## the reaction SiHOC(CF3)(CHC(CF3)(O))* → hfac* + SiH* on Cu(111), hfac: hexafluoroacetylacetonate
harmonic transition-state theory on r2SCAN+rVV10//rev-vdW-DF2 results
remark: the same calculation in rev-vdW-DF2 missed its lab check on barriers
log10 of the forward rate constant in s⁻¹ at 200 °C: 5.7
log10 of the forward rate constant in s⁻¹ at 300 °C: 7.1
log10 of the forward rate constant in s⁻¹ at 400 °C: 8.1
log10 of the reverse rate coefficient in s⁻¹ per surface site at 300 °C, for unit coverages of the reacting species: 10.2

## TiN(100) (clean surface), reaction RuO4 → RuO3* + O* at a full inhibitor layer of acetylacetone (enol) (bound by Hacac → C5H7O2* + ½ H2; 3.4 per nm²), less one molecule per cell,, supercell area 1.78 nm², p$_{gas}$ = 10 Pa
transition-state theory on rev-vdW-DF2//r2SCAN+rVV10 results
remark: not checked against measurements; from a constrained structure, not a true saddle; its electronic state is in doubt; other bonds change too; with estimated vibrations
base-10 logarithm of the reactive sticking coefficient, 250 °C: 0.0

## van der Waals heterostructure of monolayer InSe on polar monolayer Al$_2$Te$_3$ (α-In$_2$Se$_3$ structure), 1×1 InSe overlayer on the sixfold side of a 1×1 polar layer strained to match it, polarization directed away from the overlayer
optB86b-vdW results
remark: not checked against measurements
valence band edge E$_v$ relative to the vacuum above the top surface: -5.600 eV
CB edge position vs. top vacuum level: -4.807 eV

## Cl-terminated Si$_{0.5}$Ge$_{0.5}$(100)-(2×1) surface with one Cl per dimer atom, etch step (*Si)SiCl3 → *SiCl + SiCl2(g) (SiCl2 leaving; once the site has reacted with 2 Cl2), surface unit cell of 1.22 nm²
HSE06-D3(BJ)//r2SCAN+rVV10 results
remark: not checked against measurements; includes the strain of a crowded layer; one random arrangement of the alloy
reaction energy with products at infinite separation, best site found: 0.87 eV
ΔE$_r$ for forming the adsorbed products, before they desorb: 0.58 eV

## the gas-phase ion-pair formation e⁻ + GaCl2(dmae) → GaCl2⁻ + dmae⁺ (rearranged) + e⁻, dmae: 2-dimethylaminoethoxo
r2SCAN-D4//ωB97X-D3(BJ) results
remark: not checked against measurements
thermochemical onset at 0 K: 6.66 eV

## AlN (wurtzite), Y content 16.7% of cation sites, (0001) film, -1% biaxial strain, one Al$_{40}$Y$_8$N$_{48}$ SQS, lowest-barrier unconstrained switching path found, 48 f.u.
r2SCAN results
remark: not checked against measurements
ferroelectric switching barrier: 61.1 meV per formula unit

## sixth transition state in the aqueous cleavage of the Si-O bond of SiF3-OSi(OH)3 (a cluster model of SiO2) by HO2⁻ (keeping its O-O bond), 3 further explicit waters, etchant at 1 mol/L, associative path; at this point: Si-O breaks
B3LYP-D4/C-PCM results
distance between the central Si and the leaving O: 2.379 Å
magnitude of the imaginary wavenumber: 56 1/cm

## YZnAl (#194), structure optimized with r2SCAN
r2SCAN + spin-orbit coupling + Boltzmann transport with a constant mean free path results
remark: the same calculation in r2SCAN missed its lab check
apparent carrier concentration from the magnitude of the mean Hall coefficient at 295 K: 3.20 ×10²² cm⁻³
μ$_H$/λ at 295 K (mean free path λ in nm): 1.26 cm² V⁻¹ s⁻¹

## indium gallium zinc oxide (InGaZnO$_4$) (#10), H at an interstitial site paired with an O self-interstitial, Ga and Zn ordered in rows, charge -1, C1 but nearly Cs symmetry, local vibrational mode: the 4th highest of 4 found about its light atoms
r2SCAN results
remark: the defect has a further local mode, which wasn't calculated
kinetic energy distribution (KED) fraction of the mode for O at 2.36 Å from the defect O (higher-share atom of 2): 0.55
kinetic energy distribution (KED) fraction for the H atom in the defect: 0.17
fractional contribution to the mode kinetic energy from the lesser contributor of 2 oxygen atoms 2.36 Å from the defect's oxygen: 0.10
kinetic energy distribution (KED) fraction for the O atom in the defect: 0.06

## gaseous GeMe3(OiPr), name: isopropoxytrimethylgermane
ωB97X-D3(BJ) results
maximum C–Ge–O valence angle: 109 deg

## O at an interstitial site in amorphous In-Ga oxide (In:Ga = 1:2 at. ratio), peroxide configuration when the defect charge is 0, one O coordinated by two Ga (1.97, 1.99 Å), the other by Ga (2.13 Å) and In (2.23 Å)
HSE06 results
remark: a learned potential made the glass; not checked against measurements, and a related check on crystals missed; a single hole may be bound too weakly; one site in one model
effective U parameter (correlation energy): -1.03 eV

## free-standing (010) slab of monoclinic (P21/c) HfO$_2$ with 3 cation layers, uncovered surfaces
r2SCAN+rVV10 results
remark: not checked against measurements; it may have no barrier to the lower form; only metastable; the k-mesh can miss a band edge
ionization energy averaged over both surfaces: 7.68 eV
electron affinity averaged over both surfaces: 3.76 eV
computed band gap (counting any surface states): 3.92 eV